Compound  Symmetry  Functional  Remark  Result
VP2O7  Fdd2, No. 43  HSE06  -  computed lowest direct bandgap 4.24 eV
Rb2HgF8  C2/m, No. 12  HSE06  -  computed lowest direct bandgap 2.43 eV; bandgap calculated with spin–orbit coupling (SOC) 2.39 eV
K2LiAgF6  Fm-3m, No. 225  HSE06  -  computed lowest direct bandgap 2.78 eV
Rb3PrTb2S6  C2/m  r2SCAN+rVV10  4f levels left out  computed lowest direct bandgap 2.87 eV